Relaxed structures from a DFT study of these cases:
- an O vacancy with added 2 H near the interface of orthorhombic Hf0.5Zr0.5O2(100) on amorphous SiO2
- an O vacancy near the interface of orthorhombic Hf0.5Zr0.5O2(100) on amorphous SiO2

They can include metastable forms and reference structures, such as a clean host or a free molecule. Learned potentials proposed many of the starting structures, and made any amorphous part.

A periodic cell (H2Hf25O173Si37Zr25, charge +2), relaxed in r2SCAN:
262
Lattice="11.3069 0 0 0.0483 11.343 0 0 0 25.8547" pbc="T T T"
O 11.175 10.277 0.037
O 2.861 6.007 0.149
O 6.724 1.062 0.158
O 4.935 7.649 0.203
O 7.252 8.832 0.246
O 9.296 1.874 0.285
O 0.324 6.768 0.314
O 4.86 4.098 0.41
O 2.438 10.915 0.37
Zr 2.426 1.836 0.933
Zr 9.108 4.11 0.927
Hf 1.081 4.958 0.91
Hf 3.543 9.277 1.011
Zr 11.283 8.6 1.171
Zr 4.635 5.839 1.264
Zr 6.825 10.684 1.257
Hf 10.46 0.604 1.428
Hf 5.912 2.765 1.352
Hf 8.223 7.391 1.382
O 8.791 10.728 1.746
O 4.252 1.58 1.781
O 10.912 3.682 1.823
O 6.585 6.187 1.85
O 1.851 8.445 1.877
O 7.69 3.313 2.428
O 2.031 3.407 2.437
O 5.314 10.088 2.402
O 0.93 1.084 2.469
O 9.906 7.918 2.549
O 8.893 5.6 2.577
O 4.161 7.916 2.635
O 6.494 1.012 2.749
O 3.222 5.587 2.661
O 11.032 10.226 2.692
O 0.706 6.12 2.939
O 5.292 4.003 3.018
O 7.48 8.668 2.964
O 9.786 1.609 3.119
O 3.002 10.725 3.057
Zr 4.594 0.503 3.604
Zr 0.263 2.844 3.599
Zr 7.056 5.104 3.626
Zr 2.417 7.331 3.589
Zr 9.262 9.687 3.704
Hf 5.64 8.59 3.935
Hf 7.951 1.805 4.01
Hf 3.426 4.073 3.996
Hf 10.306 6.292 3.993
Hf 1.246 10.88 3.979
O 3.487 1.979 4.469
O 10.326 4.226 4.518
O 5.82 6.528 4.467
O 1.234 8.788 4.505
O 8.099 11.092 4.55
O 9.572 8.08 5.049
O 5.064 10.333 5.036
O 0.502 1.28 5.059
O 7.299 3.546 5.061
O 2.759 5.812 5.123
O 1.671 3.557 5.226
O 8.464 5.817 5.214
O 3.934 8.085 5.245
O 6.179 1.287 5.343
O 10.696 10.378 5.299
O 4.678 4.245 5.722
O 0.176 6.508 5.725
O 6.962 8.805 5.674
O 2.453 11.075 5.742
O 9.164 2 5.788
Zr 4.585 6.345 6.249
Zr 2.305 1.8 6.261
Zr 9.11 4.074 6.273
Zr 0.072 8.619 6.263
Zr 6.857 10.874 6.271
Hf 10.362 0.616 6.628
Hf 5.862 2.88 6.634
Hf 1.387 5.141 6.631
Hf 8.126 7.41 6.562
Hf 3.644 9.671 6.587
O 6.434 6.205 7.11
O 1.932 8.534 7.13
O 4.143 1.722 7.185
O 10.958 3.979 7.182
O 8.66 10.849 7.247
O 0.823 1.138 7.65
O 9.886 7.934 7.639
O 7.62 3.427 7.716
O 3.166 5.658 7.708
O 5.39 10.242 7.671
O 4.3 7.982 7.846
O 2.031 3.392 7.915
O 8.781 5.665 7.851
O 11.026 10.207 7.868
O 6.534 1.156 7.997
O 7.508 8.544 8.305
O 5.256 3.937 8.441
O 0.77 6.245 8.358
O 3.044 10.809 8.399
O 9.758 1.754 8.487
Zr 4.713 0.65 8.924
Zr 0.223 2.902 8.899
Zr 6.934 5.219 8.901
Zr 2.525 7.441 8.863
Zr 9.19 9.703 8.905
Hf 10.226 6.376 9.15
Hf 5.698 8.723 9.248
Hf 1.2 10.84 9.167
Hf 7.908 1.946 9.304
Hf 3.436 4.069 9.334
O 5.719 6.642 9.68
O 1.222 8.78 9.653
O 10.268 4.282 9.871
O 3.526 1.974 9.987
O 0.504 1.212 10.205
O 9.652 8.103 10.207
O 2.743 5.842 10.276
O 5.152 10.482 10.292
O 8.398 6.015 10.419
O 10.661 10.324 10.409
O 7.368 3.691 10.464
O 3.909 8.235 10.523
O 6.227 1.472 10.62
O 1.609 3.549 10.613
O 7.181 9.107 10.831
H 10.104 2.534 10.913
O 4.695 4.33 11.048
O 11.315 6.499 11.026
O 2.232 10.871 11.146
O 9.258 2.214 11.273
Zr 4.464 6.45 11.448
Zr 0.174 8.58 11.428
Zr 2.197 1.585 11.532
Zr 8.999 4.446 11.586
Zr 6.672 11.025 11.609
Hf 10.183 0.34 11.749
Hf 8.245 7.647 11.798
Hf 1.288 5.266 11.878
Hf 5.905 3.097 12.138
O 6.412 6.512 12.142
O 1.869 8.205 12.28
Hf 3.36 9.537 12.33
O 10.865 4.018 12.529
O 0.322 1.519 12.68
O 8.491 11.189 12.752
O 3.065 5.826 12.865
O 9.903 8.218 12.868
O 3.503 1.049 12.962
O 8.778 5.929 13.045
O 11.015 10.334 13.032
O 6.117 1.298 13.138
O 5.165 10.433 13.111
O 7.44 3.934 13.238
O 4.615 7.84 13.16
O 1.911 3.338 13.279
Si 0.299 2.93 13.462
O 7.28 8.47 13.452
O 4.556 3.457 13.598
Si 6.12 7.389 13.55
H 8.429 10.956 13.696
Si 4.811 0.551 13.804
O 0.841 5.885 13.783
Si 10.399 9.22 14.063
Si 7.796 5.27 14.195
O 2.674 9.892 14.164
Si 3.183 3.539 14.417
Si 2.319 6.149 14.351
O 6.5 6.193 14.617
O 0.349 8.636 14.841
O 11.041 2.728 14.904
O 9.233 9.617 15.118
O 2.909 4.909 15.212
O 2.614 7.472 15.203
Si 1.911 8.935 15.209
O 4.78 0.704 15.421
O 2.864 2.354 15.471
O 8.664 5.032 15.516
O 0.371 0.305 15.97
Si 11.069 1.776 16.22
Si 4.1 1.853 16.393
O 9.522 7.378 16.443
O 5.044 3.181 16.541
O 9.509 1.573 16.591
Si 9.219 8.964 16.651
O 1.806 9.572 16.703
Si 9.416 5.792 16.759
O 10.806 5.013 17.041
Si 0.57 10.52 17.158
O 0.554 2.635 17.33
O 7.491 3.083 17.296
O 7.79 9.176 17.419
O 10.471 9.703 17.378
Si 6.039 3.596 17.757
O 3.668 1.405 17.886
Si 8.687 2.174 17.852
Si 11.083 3.818 18.126
O 6.109 5.172 18.148
O 8.651 5.594 18.144
O 0.83 0.005 18.507
O 8.058 0.943 18.667
O 9.727 3.1 18.691
Si 7.069 8.933 18.898
O 5.564 2.751 19.046
Si 7.338 5.825 19.026
O 5.456 9.074 19.171
O 0.668 4.337 19.334
O 7.314 7.401 19.292
Si 4.255 1.854 19.357
O 1.278 6.91 19.681
O 7.791 9.969 19.903
Si 8.44 0.076 19.974
Si 0.312 10.957 19.977
O 4.715 0.538 20.143
O 0.542 9.378 20.063
O 10.066 11.268 20.062
O 3.29 2.667 20.391
O 7.471 5.072 20.438
Si 1.161 5.446 20.368
O 3.077 8.747 20.407
Si 1.544 8.244 20.568
Si 4.684 8.8 20.598
O 2.625 5.108 20.93
O 0.986 0.441 21.139
O 5.079 4.369 21.194
O 7.977 0.9 21.256
O 5.187 7.439 21.329
Si 3.568 3.916 21.424
O 0.167 5.53 21.649
Si 4.692 0.157 21.723
Si 6.577 4.617 21.704
O 5.073 9.931 21.697
O 1.073 7.945 22.096
O 7.21 3.259 22.28
O 3.262 0.407 22.376
Si 7.232 1.662 22.431
Si 1.692 0.648 22.558
O 5.745 1.05 22.562
O 6.486 5.768 22.844
Si 0.44 6.625 22.816
Si 5.455 7.02 22.873
O 3.385 3.676 23.026
O 1.4 2.128 23.151
O 4.074 6.686 23.636
O 10.388 6.777 23.673
O 6.167 8.219 23.728
O 1.22 10.918 23.672
O 8.093 1.387 23.783
O 1.591 6.194 23.856
Si 2.517 2.848 24.115
Si 2.809 6.934 24.641
O 3.316 1.734 24.962
O 2.636 8.464 25.152
Si 5.878 8.674 25.228
Si 7.922 1.895 25.276
Si 10.179 6.44 25.254
Si 1.13 11.101 25.254
O 1.871 3.579 25.474
O 10.675 4.785 25.505
O 7.428 3.398 25.641
O 5.202 10.098 25.621
O 0.589 1.227 25.79
O 8.633 5.894 25.811
O 9.673 7.987 25.849

A periodic cell (H2Hf25O173Si37Zr25, charge +2), relaxed in r2SCAN:
262
Lattice="11.3069 0 0 0.0483 11.343 0 0 0 25.8547" pbc="T T T"
O 11.167 10.297 0.029
O 6.712 1.09 0.143
O 2.854 6.024 0.162
O 4.925 7.668 0.207
O 7.243 8.851 0.248
O 9.288 1.896 0.281
O 0.309 6.785 0.319
O 4.86 4.125 0.393
O 2.431 10.932 0.365
Zr 2.421 1.855 0.924
Zr 9.097 4.134 0.918
Hf 1.072 4.97 0.886
Hf 3.54 9.298 1.006
Zr 11.279 8.623 1.165
Zr 6.817 10.713 1.239
Hf 5.908 2.791 1.337
Zr 4.633 5.856 1.265
Hf 10.454 0.626 1.416
Hf 8.22 7.418 1.385
O 8.783 10.748 1.738
O 4.249 1.609 1.769
O 10.902 3.709 1.812
O 6.58 6.216 1.848
O 1.846 8.468 1.873
O 7.682 3.342 2.416
O 2.024 3.44 2.419
O 5.317 10.113 2.391
O 0.923 1.115 2.455
O 8.884 5.631 2.581
O 9.904 7.947 2.551
O 4.157 7.95 2.64
O 6.491 1.04 2.731
O 3.224 5.62 2.667
O 11.03 10.252 2.679
O 0.7 6.147 2.947
O 5.285 4.037 3.002
O 7.479 8.68 2.98
O 3.001 10.756 3.043
O 9.779 1.634 3.107
Zr 4.595 0.531 3.591
Zr 0.255 2.879 3.586
Zr 7.048 5.136 3.624
Zr 2.41 7.356 3.585
Zr 9.258 9.718 3.699
Hf 5.636 8.615 3.936
Hf 7.945 1.836 3.995
Hf 3.417 4.103 3.989
Hf 10.298 6.324 3.992
Hf 1.243 10.914 3.961
O 3.482 2.009 4.45
O 10.312 4.259 4.506
O 5.815 6.554 4.471
O 1.234 8.821 4.502
O 8.085 11.119 4.537
O 0.498 1.313 5.035
O 7.293 3.579 5.049
O 5.061 10.358 5.02
O 2.748 5.844 5.124
O 9.562 8.116 5.062
O 1.664 3.591 5.213
O 8.456 5.859 5.233
O 3.933 8.109 5.25
O 6.167 1.32 5.319
O 10.692 10.412 5.273
O 4.672 4.28 5.711
O 0.163 6.542 5.728
O 6.951 8.829 5.71
O 2.447 11.106 5.728
O 9.155 2.036 5.771
Zr 2.306 1.834 6.247
Zr 4.574 6.37 6.25
Zr 0.07 8.653 6.246
Zr 9.107 4.108 6.268
Zr 6.85 10.913 6.263
Hf 10.368 0.657 6.595
Hf 5.851 2.909 6.619
Hf 1.374 5.173 6.627
Hf 8.118 7.441 6.587
Hf 3.626 9.701 6.572
O 6.426 6.26 7.126
O 1.922 8.552 7.123
O 4.136 1.755 7.171
O 10.953 3.997 7.157
O 8.668 10.877 7.219
O 0.823 1.173 7.615
O 5.373 10.268 7.637
O 7.615 3.458 7.699
O 3.15 5.689 7.706
O 9.88 7.978 7.669
O 11.053 10.245 7.823
O 2.031 3.422 7.901
O 8.773 5.706 7.878
O 4.271 8.011 7.855
O 6.523 1.184 7.959
O 5.254 3.972 8.423
O 0.743 6.262 8.366
O 7.506 8.598 8.419
O 3.045 10.829 8.392
O 9.763 1.767 8.469
Zr 4.715 0.669 8.923
Zr 0.237 2.934 8.882
Zr 6.922 5.248 8.914
Zr 2.49 7.463 8.872
Zr 9.247 9.758 8.868
Hf 10.203 6.443 9.185
Hf 5.646 8.756 9.209
Hf 1.199 10.878 9.152
Hf 7.904 1.971 9.253
Hf 3.431 4.093 9.33
O 1.178 8.794 9.643
O 5.706 6.659 9.691
O 10.292 4.32 9.859
O 3.53 1.991 9.988
O 0.573 1.27 10.148
O 2.732 5.868 10.273
O 9.554 8.19 10.291
O 5.189 10.517 10.253
O 7.386 3.715 10.433
O 10.676 10.391 10.379
O 8.424 6.014 10.455
O 3.906 8.269 10.543
O 6.239 1.554 10.604
O 1.618 3.583 10.608
H 10.144 2.417 10.843
O 4.685 4.34 11.022
O 11.287 6.548 11.04
O 6.847 8.893 11.142
O 2.202 10.87 11.131
O 9.268 2.192 11.198
Zr 4.463 6.452 11.444
Zr 2.182 1.603 11.52
Zr 0.164 8.648 11.451
Zr 9.033 4.391 11.554
Zr 6.722 11.154 11.65
Hf 10.086 0.302 11.803
Hf 1.262 5.287 11.869
Hf 8.323 7.521 11.938
H 6.214 8.77 11.876
Hf 5.912 3.135 12.118
O 6.402 6.301 12.198
O 1.866 8.232 12.272
Hf 3.335 9.585 12.313
O 10.875 3.996 12.527
O 8.459 11.106 12.56
O 0.291 1.498 12.662
O 3.043 5.826 12.85
O 9.958 8.149 12.941
O 3.469 0.955 12.951
O 11.03 10.279 13.014
O 6.064 1.319 13.103
O 8.809 5.831 13.08
O 5.2 10.404 13.072
O 7.519 3.807 13.245
O 4.69 7.771 13.164
O 1.912 3.301 13.265
Si 0.298 2.897 13.459
O 4.537 3.443 13.562
Si 6.125 7.156 13.622
O 7.314 8.214 13.584
Si 4.799 0.51 13.787
O 0.831 5.874 13.786
Si 10.407 9.214 14.104
Si 7.846 5.119 14.233
O 2.721 9.872 14.179
Si 2.312 6.133 14.345
Si 3.178 3.515 14.403
O 6.495 5.955 14.677
O 11.072 2.7 14.914
O 0.383 8.657 14.869
O 2.906 4.887 15.194
O 2.631 7.449 15.198
Si 1.947 8.923 15.224
O 9.252 9.566 15.163
O 4.787 0.678 15.401
O 2.878 2.333 15.461
O 8.745 4.951 15.539
O 0.389 0.267 15.979
Si 11.087 1.739 16.227
Si 4.117 1.828 16.379
O 5.063 3.155 16.53
O 9.558 7.327 16.471
O 9.527 1.544 16.593
Si 9.255 8.917 16.678
O 1.857 9.555 16.721
Si 9.458 5.746 16.788
O 10.849 4.979 17.088
Si 0.601 10.483 17.168
O 0.571 2.589 17.346
O 7.506 3.052 17.293
O 10.515 9.651 17.405
O 7.832 9.128 17.457
Si 8.696 2.135 17.849
Si 6.055 3.569 17.753
O 3.681 1.383 17.872
Si 11.101 3.764 18.155
O 6.128 5.142 18.155
O 8.669 5.551 18.16
O 0.908 11.318 18.515
O 8.055 0.905 18.659
O 9.734 3.053 18.702
Si 7.093 8.897 18.922
O 5.575 2.724 19.04
Si 7.356 5.791 19.039
O 5.475 9.038 19.175
Si 4.26 1.834 19.346
O 7.333 7.364 19.323
O 0.67 4.275 19.379
O 1.245 6.876 19.681
O 7.794 9.946 19.932
Si 8.446 0.054 19.974
Si 0.32 10.936 19.976
O 10.073 11.249 20.046
O 4.711 0.517 20.137
O 0.544 9.357 20.081
O 3.297 2.658 20.374
Si 1.153 5.416 20.382
O 3.079 8.697 20.369
O 7.487 5.038 20.453
Si 1.544 8.212 20.557
Si 4.682 8.767 20.589
O 2.628 5.102 20.93
O 0.984 0.434 21.135
O 8 0.899 21.25
O 5.084 4.363 21.176
O 5.185 7.415 21.335
Si 3.575 3.907 21.408
Si 4.687 0.134 21.716
Si 6.575 4.599 21.71
O 0.17 5.506 21.672
O 5.041 9.903 21.692
O 1.1 7.918 22.095
O 7.188 3.236 22.296
O 3.264 0.414 22.373
Si 7.237 1.639 22.427
Si 1.693 0.65 22.55
O 5.76 1.004 22.555
Si 0.444 6.615 22.823
O 6.478 5.749 22.852
Si 5.453 7.006 22.881
O 3.396 3.668 23.012
O 1.4 2.132 23.139
O 4.07 6.684 23.647
O 10.389 6.799 23.671
O 6.168 8.208 23.732
O 1.219 10.925 23.667
O 8.1 1.377 23.782
O 1.585 6.189 23.878
Si 2.517 2.854 24.101
Si 2.805 6.943 24.647
O 3.313 1.744 24.957
O 2.629 8.475 25.15
Si 5.873 8.684 25.225
Si 1.124 11.118 25.247
Si 7.919 1.914 25.263
Si 10.17 6.463 25.251
O 1.868 3.594 25.455
O 10.662 4.804 25.489
O 7.427 3.419 25.622
O 5.197 10.112 25.606
O 0.583 1.245 25.779
O 8.625 5.92 25.812
O 9.666 8.011 25.847

A periodic cell (H2Hf25O173Si37Zr25, charge +2), relaxed in r2SCAN:
262
Lattice="11.3069 0 0 0.0483 11.343 0 0 0 25.8547" pbc="T T T"
O 11.17 10.294 0.018
O 6.72 1.081 0.15
O 2.859 6.018 0.161
O 4.932 7.663 0.208
O 9.294 1.888 0.284
O 0.317 6.771 0.313
O 7.251 8.841 0.252
O 4.86 4.107 0.414
O 2.434 10.924 0.359
Zr 2.435 1.846 0.921
Zr 9.105 4.121 0.923
Hf 1.079 4.959 0.887
Hf 3.545 9.296 1.013
Zr 11.291 8.615 1.149
Zr 6.827 10.703 1.24
Zr 4.642 5.852 1.26
Hf 10.466 0.618 1.414
Hf 5.919 2.779 1.353
Hf 8.23 7.401 1.381
O 8.793 10.736 1.736
O 4.263 1.588 1.769
O 10.912 3.69 1.812
O 6.59 6.194 1.849
O 1.853 8.453 1.875
O 0.94 1.099 2.445
O 7.699 3.328 2.432
O 2.036 3.427 2.426
O 5.339 10.099 2.4
O 9.921 7.93 2.539
O 8.896 5.615 2.579
O 4.167 7.937 2.638
O 6.506 1.031 2.746
O 3.253 5.597 2.676
O 11.043 10.237 2.664
O 0.716 6.121 2.941
O 5.305 4 3.029
O 7.493 8.658 2.98
O 3.025 10.73 3.021
O 9.793 1.618 3.116
Zr 4.612 0.519 3.595
Zr 0.271 2.867 3.583
Zr 7.057 5.12 3.631
Zr 2.426 7.33 3.581
Zr 9.264 9.7 3.682
Hf 5.648 8.599 3.939
Hf 1.27 10.885 3.935
Hf 7.959 1.826 4.013
Hf 3.435 4.079 4.003
Hf 10.31 6.309 3.984
O 3.487 1.984 4.451
O 10.33 4.246 4.515
O 5.823 6.538 4.47
O 1.254 8.793 4.495
O 8.114 11.111 4.545
O 0.516 1.281 5.005
O 5.069 10.347 5.022
O 7.314 3.57 5.081
O 2.752 5.82 5.129
O 9.575 8.1 5.05
O 1.674 3.563 5.231
O 8.466 5.851 5.22
O 10.719 10.376 5.235
O 6.192 1.31 5.341
O 3.946 8.089 5.25
O 4.687 4.259 5.726
O 0.166 6.518 5.73
O 6.96 8.824 5.703
O 2.452 11.083 5.718
O 9.181 2.029 5.801
Zr 0.091 8.623 6.236
Zr 2.312 1.809 6.26
Zr 9.124 4.113 6.28
Zr 4.578 6.35 6.259
Zr 6.862 10.902 6.28
Hf 10.405 0.607 6.502
Hf 1.379 5.15 6.638
Hf 8.128 7.431 6.571
Hf 3.642 9.682 6.568
Hf 5.879 2.897 6.652
O 6.433 6.256 7.119
O 1.929 8.542 7.122
O 4.142 1.755 7.17
O 10.95 3.956 7.191
O 8.688 10.857 7.197
O 0.791 1.184 7.592
O 5.381 10.253 7.641
O 3.154 5.683 7.709
O 9.887 7.98 7.661
O 7.668 3.44 7.759
O 11.064 10.242 7.791
O 2.039 3.425 7.927
O 8.789 5.718 7.856
O 4.268 8.002 7.864
O 6.51 1.18 7.998
O 5.275 3.969 8.437
O 0.748 6.256 8.361
O 7.504 8.582 8.412
O 3.049 10.828 8.367
O 9.743 1.696 8.498
Zr 9.253 9.719 8.843
Zr 4.705 0.658 8.931
Zr 6.951 5.275 8.921
Zr 2.483 7.456 8.884
Zr 0.289 2.985 8.966
H 9.971 1 9.14
Hf 1.215 10.864 9.128
Hf 10.21 6.447 9.201
Hf 5.645 8.741 9.221
Hf 3.457 4.091 9.346
Hf 7.781 2.032 9.408
O 1.161 8.808 9.634
O 5.698 6.648 9.698
O 10.312 4.363 9.829
O 3.503 1.986 9.967
O 0.593 1.263 10.1
O 2.729 5.867 10.275
O 9.555 8.201 10.293
O 5.183 10.499 10.259
O 10.635 10.465 10.328
O 8.444 5.984 10.438
O 7.268 3.779 10.471
O 6.157 1.553 10.635
O 1.61 3.593 10.616
O 3.894 8.257 10.55
O 11.302 6.591 11.034
O 9.111 2.206 11.144
O 4.63 4.321 11.067
O 6.859 8.872 11.135
O 2.208 10.867 11.12
Zr 2.174 1.593 11.52
Zr 9.066 4.27 11.518
Zr 4.455 6.438 11.459
Zr 0.134 8.724 11.452
Hf 9.998 0.444 11.725
Zr 6.694 11.143 11.691
Hf 1.241 5.322 11.883
Hf 8.345 7.472 11.941
H 6.24 8.734 11.878
Hf 5.896 3.155 12.185
O 6.389 6.267 12.204
O 1.832 8.264 12.273
Hf 3.327 9.57 12.307
O 10.893 4.014 12.521
O 8.443 11.069 12.527
O 0.29 1.517 12.625
O 3.019 5.858 12.865
O 9.958 8.164 12.938
O 3.468 0.993 12.952
O 10.971 10.336 12.953
O 6.055 1.317 13.135
O 8.817 5.782 13.051
O 5.178 10.412 13.089
O 4.698 7.765 13.17
O 1.917 3.315 13.275
O 7.508 3.776 13.296
Si 0.306 2.904 13.442
O 4.537 3.478 13.622
Si 6.132 7.136 13.624
O 7.322 8.191 13.566
Si 4.776 0.518 13.807
O 0.804 5.904 13.793
Si 10.378 9.284 14.067
Si 7.867 5.106 14.23
O 2.726 9.899 14.173
Si 3.158 3.542 14.431
Si 2.282 6.162 14.359
O 6.518 5.951 14.686
O 0.361 8.745 14.843
O 11.057 2.707 14.888
O 9.224 9.599 15.144
O 2.87 4.917 15.213
O 2.592 7.485 15.2
Si 1.925 8.967 15.214
O 4.755 0.685 15.419
O 2.86 2.356 15.485
O 8.772 4.959 15.538
O 0.376 0.289 15.965
Si 11.076 1.763 16.21
Si 4.099 1.843 16.397
O 5.052 3.164 16.547
O 9.553 7.352 16.455
O 9.519 1.571 16.584
Si 9.238 8.94 16.654
O 1.839 9.586 16.718
Si 9.465 5.772 16.781
O 10.862 5.021 17.099
Si 0.576 10.508 17.158
O 0.567 2.618 17.32
O 7.5 3.066 17.303
O 7.814 9.139 17.441
O 10.49 9.679 17.391
Si 8.702 2.158 17.849
Si 6.05 3.58 17.764
O 3.67 1.395 17.891
Si 11.11 3.789 18.145
O 8.665 5.572 18.148
O 6.123 5.153 18.164
O 0.824 0.006 18.504
O 8.081 0.92 18.663
O 9.743 3.08 18.694
Si 7.089 8.908 18.91
Si 7.358 5.805 19.035
O 5.574 2.732 19.051
O 5.471 9.046 19.173
O 7.332 7.377 19.32
Si 4.261 1.841 19.359
O 0.692 4.277 19.371
O 1.259 6.879 19.677
O 7.791 9.957 19.918
Si 8.45 0.06 19.977
Si 0.32 10.944 19.972
O 4.718 0.523 20.145
O 0.562 9.366 20.054
O 10.073 11.24 20.088
O 3.301 2.662 20.393
O 7.494 5.05 20.45
Si 1.166 5.419 20.377
O 3.085 8.702 20.384
Si 1.549 8.218 20.552
Si 4.689 8.773 20.592
O 2.638 5.11 20.936
O 1.003 0.435 21.125
O 7.988 0.903 21.25
O 5.091 4.372 21.184
O 5.193 7.42 21.337
Si 3.583 3.915 21.418
Si 4.696 0.138 21.722
Si 6.586 4.608 21.708
O 0.178 5.506 21.663
O 5.056 9.908 21.695
O 1.083 7.928 22.086
O 7.197 3.245 22.296
O 3.273 0.409 22.381
Si 7.237 1.647 22.429
Si 1.702 0.649 22.544
O 5.76 1.014 22.566
Si 0.447 6.617 22.814
O 6.49 5.756 22.854
Si 5.462 7.01 22.881
O 3.404 3.675 23.021
O 1.41 2.131 23.136
O 4.08 6.685 23.651
O 10.392 6.782 23.667
O 6.175 8.212 23.733
O 1.221 10.925 23.659
O 8.102 1.384 23.783
O 1.593 6.197 23.867
Si 2.526 2.85 24.101
Si 2.811 6.941 24.647
O 3.321 1.737 24.955
Si 10.177 6.449 25.246
O 2.632 8.471 25.156
Si 5.879 8.681 25.227
Si 1.129 11.116 25.239
Si 7.923 1.908 25.268
O 1.877 3.586 25.458
O 10.669 4.79 25.493
O 7.43 3.412 25.637
O 5.205 10.108 25.614
O 0.591 1.242 25.775
O 8.633 5.905 25.81
O 9.672 7.998 25.839
